First-principles data

[r2SCAN+rVV10] Ni2B (110)/monoclinic HfO2 (11-1) interface: minimum distance across the interface d_min = 1.87 angstrom, dipole-induced potential shift at the interface = 0.461 eV